DD-r2SCAN gives a Hg-for-Hf substitution (Hg_Hf) in monoclinic HfO₂ (in its lowest form at each charge) (remark: the supercell may bias an open shell's anisotropy; not checked against measurements) a lowest principal value of the elastic dipole (positive if it expands the crystal) (charge -1, Fermi level at the valence band top) of 6.6 eV, a middle principal value of the elastic dipole (positive if it expands the crystal) (charge -1, Fermi level at the valence band top) of 12.2 eV and a highest principal value of the elastic dipole (positive if it expands the crystal) (charge -1, Fermi level at the valence band top) of 15.2 eV.
DD-r2SCAN gives Ti in an interstitial position (Tiᵢ) in 4H-SiC (P6₃mc) (in its lowest form at each charge) (remark: not checked against measurements) a lowest principal value of the elastic dipole (positive if it expands the crystal) (charge +1, Fermi level at the valence band top) of 7.7 eV, a middle principal value of the elastic dipole (positive if it expands the crystal) (charge +1, Fermi level at the valence band top) of 23.6 eV and a highest principal value of the elastic dipole (positive if it expands the crystal) (charge +1, Fermi level at the valence band top) of 23.6 eV.